Simulation summary

| Compound | Symmetry | System | Method | Remark | Result |
|---|---|---|---|---|---|
| zircon (ZrSiO4) | - | arsenic dopant on a zirconium site, best-case growth conditions for incorporation, μ_As = -1.15 eV and μ_Zr = -8.81 eV with the elemental standard states as zero | r2SCAN with HSE06 band edges | not checked against measurements | E_f(q = +1, E_F = E_VBM) 1.66 eV; E_f(q = -1, E_F = E_VBM) 5.46 eV; formation energy for E_F in the middle of the band gap 2.23 eV |
| 2H-WS2 | P6_3/mmc | zinc dopant on a tungsten site, best-case growth conditions for incorporation, μ_Zn = -1.95 eV and μ_W = -2.74 eV with the elemental standard states as zero | r2SCAN+rVV10 with HSE06 band edges | an unsure finite-size correction; not checked against measurements | E_f(q = -3, E_F = E_VBM) 7.36 eV |
| tetragonal perovskite BaTiO3 | - | zirconium dopant on a titanium site, best-case growth conditions for incorporation, μ_Zr = -1.24 eV and μ_Ti = -0.29 eV with the elemental standard states as zero | r2SCAN with HSE06 band edges | the perfect host is probably unstable at 0 K; not checked against measurements | E_f(q = 0, E_F = E_VBM) 0.16 eV; formation energy for E_F in the middle of the band gap 0.16 eV |
| ordered Ga0.125Al0.875N | Cm | phosphorus dopant on a nitrogen site, ordered alloy, Wyckoff position 2a, neighbors: 3 Al + 1 Ga, mean distance 1.91 Å, optimal growth conditions for incorporation on this site, element-referenced chemical potentials P: -0.78 eV, N: -1.03 eV | r2SCAN with HSE06 band edges | an unsure finite-size correction; not checked against measurements | E_f(q = +6, E_F = E_VBM) 1.56 eV; E_f(q = +5, E_F = E_VBM) 2.74 eV; E_f(q = +4, E_F = E_VBM) 2.56 eV; E_f(q = +3, E_F = E_VBM) 2.56 eV |